{"formula": "e + BCl2(OH) → Cl + BCl(OH)+ + 2e (dissociative ionization, gas phase)", "xc": "B2GP-PLYP-D3(BJ)//ωB97X-D3(BJ)", "remark": "not checked against measurements", "thermochemical threshold at 0 K [eV]": 12.09}
{"formula": "amorphous TiO2 surface with an OH density of 4.1 nm⁻²", "case": "reaction [C6H5N]H* + Ru(EtCp)2 → [C6H5N]Ru(EtCp)* + EtCpH (Ru(EtCp)2 = bis(ethylcyclopentadienyl)ruthenium) at a full inhibitor layer of aniline (bound by aniline + OH* → C6H6N* + H2O; 2.7 per nm²), 1.46 nm² cell", "xc": "r2SCAN+rVV10", "remark": "not checked against measurements; one patch of a glass that a learned potential made", "energy change of reaction from isolated reactants to adsorbed products [eV]": 0.47}
{"formula": "adsorbed CH3C(C)O on Co(0001)", "xc": "rev-vdW-DF2", "net QTAIM charge on the adsorbate [e]": -0.83, "work function change upon adsorption at one adsorbate per 0.85 nm² [eV]": -0.42, "upper end of the adsorbate's harmonic vibrational spectrum [1/cm]": 3045}
{"formula": "amorphous In-Ga-Zn-O (In:Ga:Zn = 4:1:1)", "case": "O atom (bonded to 3 In and 1 Zn; 3.82 Å from the defect) at interstitial H (charge +1; as a hydroxyl; nearest metals Zn at 2.2 Å, Zn at 2.3 Å, In at 2.7 Å, In at 2.7 Å and In at 2.8 Å)", "xc": "HSE06 on r2SCAN geometries", "remark": "such values missed their lab check; a learned potential made the glass; includes a lasting rearrangement of the glass", "C_Q (e²qQ/h) of ¹⁷O [MHz]": 4.08}
{"formula": "isolated neutral Hf–Bi diatomic system", "case": "lowest electronic state found, positive if the Bi end is positive", "xc": "scalar-relativistic r2SCAN", "dipole moment at a separation of 1 Å [D]": -4.80, "dipole moment at a separation of 1.1 Å [D]": -1.70, "dipole moment at a separation of 1.2 Å [D]": -2.16, "dipole moment at a separation of 1.3 Å [D]": -2.35, "dipole moment at a separation of 1.4 Å [D]": -2.25, "dipole moment at a separation of 1.5 Å [D]": -0.73}
{"formula": "ordered Hf0.5Zr0.5O2", "sg": "Pc", "case": "K interstitial migration, an ordered alloy, path: the lowest for long-range travel along one line, charge +1", "xc": "DFT (PBEsol)", "remark": "a rival form or path lies close; not checked against measurements", "lowest principal value of the migration dipole tensor, P_saddle − ⟨P_ground⟩ with the ground state averaged over its orientations (positive when it dilates the lattice) [eV]": -16.0, "intermediate principal value of the saddle-point elastic dipole tensor relative to the orientation-averaged ground state (positive = expansive) [eV]": 7.4, "highest principal value of the activation elastic dipole tensor (saddle point minus orientation-averaged ground state, positive for expansion) [eV]": 16.3}
{"formula": "a-In-Zn-O (cation ratio In:Zn = 1:3)", "case": "O atom (bonded to 1 In and 3 Zn; 2.91 Å from the defect) at an O vacancy holding two H (charge +2; as one H on metal and a hydroxyl; the missing O was bonded to 1 In and 3 Zn; nearest metals Zn at 1.9 Å, Zn at 1.9 Å, In at 2.4 Å, Zn at 2.5 Å and Zn at 3.0 Å)", "xc": "DFT (r2SCAN)", "remark": "not checked against measurements; a learned potential made the glass; without the cell's charged background, about 0.2 eV higher per unit of positive charge; with the core hole its sign may differ", "ΔE_B(O 1s, initial state) with respect to the pristine-film O average [eV]": 0.14, "O 1s binding energy shift in the initial-state approximation, relative to the same atom without the defect [eV]": -0.09}
{"formula": "intralayer Ga interstitial in free-standing monolayer GaSe", "xc": "rev-vdW-DF2", "remark": "the same atoms are lower as another defect; not checked against measurements", "binding energy of the free neutral atom to the sheet (positive if bound) [eV]": 0.25}
{"formula": "a-Ga-Zn-O (cation ratio Ga:Zn = 2:1)", "case": "O atom (bonded to 1 Ga and 2 Zn; 3.89 Å from the defect) at interstitial H (charge +1; as a hydroxyl; nearest metals Ga at 2.4 Å, Zn at 2.5 Å, Ga at 2.7 Å, Ga at 2.8 Å and Zn at 2.8 Å)", "xc": "DFT (r2SCAN)", "remark": "such values missed their lab check; a learned potential made the glass; the sign means little, as η is near 1", "C_Q (e²qQ/h) of ¹⁷O [MHz]": -4.40, "quadrupolar asymmetry parameter η_Q": 0.94}
{"formula": "4H-SiC", "case": "C self-interstitial next to interstitial O (C_i–O_i), 4H polytype, charge -1, spin 1/2, about Cs symmetry, nucleus: Si with 4 C at 1.76 to 1.89 Å, 1.76 Å from the atom with the most spin", "xc": "DD-PBE0 on HSE06 geometries", "spin-up minus spin-down electron count in the atom's Voronoi cell [electrons]": 0.013}
{"formula": "amorphous In-Ga-Zn oxide (In:Ga:Zn = 5:1:3)", "case": "O atom (bonded to 3 In and 1 Zn; 2.53 Å from the defect) at an O vacancy holding two H (charge 0; as two H on metals; the missing O was bonded to 3 In and 1 Zn; nearest metals In at 2.0 Å, In at 2.5 Å, Zn at 2.5 Å, In at 2.7 Å and In at 2.8 Å)", "xc": "LAK on r2SCAN geometries", "remark": "such values missed their lab check; a learned potential made the glass; includes a lasting rearrangement of the glass", "C_Q (e²qQ/h) of ¹⁷O [MHz]": 2.71}
{"formula": "LuB2C", "sg": "Pbam", "case": "r2SCAN structure, axes c < a < b", "xc": "r2SCAN + Boltzmann transport with a constant mean free path", "remark": "this method missed its lab check; the bands' parts of the mean Hall coefficient nearly cancel, so unequal scattering could change even its sign; so anisotropic that a polycrystal's value can lie far from the mean", "single-band carrier concentration at 295 K from the absolute value of the mean R_H [×10²² cm⁻³]": 54.8, "Hall mobility per nm of mean free path at 295 K [cm² V⁻¹ s⁻¹]": 0.0625}